Calculated properties

Task: estimate the r2SCAN+rVV10 result for vanadium telluride (V₃Te₂) [I4/mmm, No. 139].
Answer: exfoliation energy 28.0 meV/Å²

Q: What does r2SCAN+rVV10 give for AgNi₂N₄F₅ [I4/mmm, No. 139]?
A: The exfoliation energy is 6.7 meV/Å².